Computed values

According to PBEsol, O substituting for N (next to 3 Hf and 3 Ti) in HfTi3N4 [R-3m] (1 in 16) has a density of states within about 0.4 eV of the Fermi level of 0.385 states/eV per atom.
At the LDA level, a (0001)-oriented surface of GaAs [R-3m, #166] (20.0 Å thick) shows a calculated band gap of 0.00 eV. In the lab, GaAs (phase not stated) shows a band gap of 1.43 eV (low-temperature grown).
According to PET-OMAD-S (machine-learned potential), ZnRu<sub>2</sub>Si [P4/mmm, #123] has a lowest optical phonon at the zone centre (negative if imaginary) of 109.9 cm⁻¹.
According to PBE+D3(BJ), a (001)-oriented surface of cristobalite-type GeO<sub>2</sub> [P4<sub>1</sub>2<sub>1</sub>2, #92] (7.2 Å thick) has an electron affinity of 5.56 eV.
According to PBE+D3(BJ), Sb₂SSeTe [R3m] has a lattice constant a of 4.065 Å, a lattice constant c of 28.25 Å, a density of 5.942 g/cm³, a mean distance to the nearest neighbour of 2.827 Å and a mean spacing of the layers of 9.415 Å.
At the SevenNet-l3i5+D3(BJ) (machine-learned potential) level, a two-dimensional (2D) nanosheet of Bi<sub>2</sub>SSe<sub>2</sub> [R-3m, #166] (2 monolayers) shows a cleavage energy of 0.40 J/m².
According to PBE, a (11-20)-oriented surface of ordered CdSe<sub>0.5</sub>Te<sub>0.5</sub> [P3m1, #156] (6.8 Å thick) has a surface energy of 0.20 J/m².
At the revTPSS level, a neutral tin monovacancy in ordered MgSn<sub>0.5</sub>Si<sub>0.5</sub>N<sub>2</sub> [I-4, #82] (32 atoms per supercell) shows a net spin moment of the cell of 4 μB and a largest spin moment on one atom of 0.539 μB.
At the r2SCAN level, MnO [R-3m] shows a lattice constant a of 3.152 Å and a lattice constant c of 7.499 Å. Measurements on it find a = 4.45 Å (NaCl type, rhombohedrally distorted).
According to PBE, GaScO3 [R32] (remark: doubtful) has a hole mass (harmonic mean over directions) of 1.433 m_e.
According to PBE, a (110)-oriented slab of CoMoSi (thickness: approx. 8 Å, indexing: ordered cell, substitution: Ir for outermost Co) has a work function of 4.85 eV.
According to HSE06@PBE, ordered W<sub>0.5</sub>Mo<sub>0.5</sub>Te<sub>2</sub> [C2/m, #12] has a calculated band gap of 1.16 eV.
At the r2SCAN level, a (110)-oriented surface of VTiGe<sub>4</sub> [F222, #22] (4.2 Å thick) shows a density of states within about 0.2 eV of the Fermi level of 0.424 states/eV per atom.
According to rev-vdW-DF2, NiAsSe3 [C2/m] has an energy of formation of -0.12 eV per atom.
At the PET-OMat-S (machine-learned potential) level, ordered Na<sub>0.5</sub>Li<sub>0.5</sub>Ga<sub>4</sub> [C2/m, #12] shows a volume of 20.1 Å³ per atom.
According to EAM (force field), a (001)-oriented surface of fcc Cu (21.7 Å thick) has a surface energy of 1.29 J/m². In experiments on Cu (Fm-3m), the mean surface energy is 1.67 J/m².